Calculated properties

C13H10N4O5 in C2 was studied in r2SCAN+D3(BJ)-ATM, where its calculated direct band gap equals 2.129 eV.
Within HSE06+D3(BJ), H5PCl2 in #44 is found to have a ΔE_f of -0.35 eV atom⁻¹.